First-principles data

With a learned potential, Reuss's bound at 300 K, on a structure that the potential relaxed and DFT didn't, we obtain for In9Pd2Rh5La in Amm2 a KR (300 K, MLIP) of 104 GPa.

With a learned potential, Reuss's bound at 300 K, on a structure that the potential relaxed and DFT didn't, we obtain for ZnAuTi6 in Fm-3m a KR (300 K, MLIP) of 119.8 GPa.

Calculations on Zn2PdMg2Pr in Amm2 with a learned potential, Reuss's bound at 300 K, on a structure that the potential relaxed and DFT didn't yield a KR (300 K, MLIP) of 64.2 GPa.

Calculations on MnP-type tungsten monophosphide in Pnma with PET-OMAD, Reuss's bound at 300 K (on a structure that the potential relaxed and DFT didn't) yield a KR (300 K, MLIP) of 205 GPa.